Task: estimate the RPBE ΔSCF on r²SCAN+rVV10 geometries result for a surface Ti atom (bonded to 5 N, and to C of the adsorbate; 0.1 Å below the adsorbate-free surface's top heavy atom) beside intact adsorbed AlMe2Cl on clean TiN(100) surface (coverage 0.86 per nm²) (remark: its lab check passed, but had no case like this).
Answer: Ti 2p3/2 core-level shift with respect to the substrate line 0.03 eV